First-principles data

the reaction BHCl* → BCl* + H* on Mo(110) | harmonic transition-state theory on optB88-vdW//rev-vdW-DF2 (remark: the same calculation in rev-vdW-DF2 missed its lab check on barriers) | decadic logarithm of the forward rate coefficient in s⁻¹ at 200 °C: 11.0 | decadic logarithm of the forward rate coefficient in s⁻¹ at 300 °C: 11.3 | decadic logarithm of the forward rate coefficient in s⁻¹ at 400 °C: 11.6 | lg(k_rev/s⁻¹) at 300 °C, site-normalised, unit coverages: 9.7
loss of a C atom from CC(O)O* to the Ru(10-15) surface, leaving CO2* + C* | harmonic transition-state theory on optB88-vdW//rev-vdW-DF2 (remark: the same calculation in rev-vdW-DF2 missed its lab check on barriers) | decadic logarithm of the forward rate coefficient in s⁻¹ at 200 °C: 2.5 | decadic logarithm of the forward rate coefficient in s⁻¹ at 300 °C: 4.5 | decadic logarithm of the forward rate coefficient in s⁻¹ at 400 °C: 5.9 | lg(k_rev/s⁻¹) at 300 °C, site-normalised, unit coverages: 4.7
surface reaction CH3OH_ads → CH3O_ads + H_ads on Rh(111) with 3.0 × 10¹⁴ cm⁻² of preadsorbed CH2CHCH2, 1.01 nm² of surface per periodic cell | harmonic transition-state theory on rev-vdW-DF2 (remark: this method missed its lab check on clean surfaces' barriers) | decadic logarithm of the forward rate coefficient in s⁻¹ at 200 °C: 6.4 | decadic logarithm of the forward rate coefficient in s⁻¹ at 300 °C: 7.3 | decadic logarithm of the forward rate coefficient in s⁻¹ at 400 °C: 7.9 | lg(k_rev/s⁻¹) at 300 °C, site-normalised, unit coverages: 6.9